Q: What does MS-PBEl give for the (110) surface of Sr5CaZn4 [P4/mmm] (10.9 Å film)?
A: The work function Φ is 2.62 eV.

Q: What does r2SCAN+rVV10 give for the (101) facet of MnGe2 [I4/mcm] (13.2 Å film)?
A: The work function Φ is 4.55 eV.

Q: What does r2SCAN+SOC give for the (010) surface of Sc6Au5Ga [Cmmm] (21.4 Å film)?
A: The work function Φ is 3.78 eV.

Task: estimate the DFT-PBEsol result for the (101) facet of La4YAu5 [P4/mmm] (14.4 Å film).
Answer: work function Φ 3.34 eV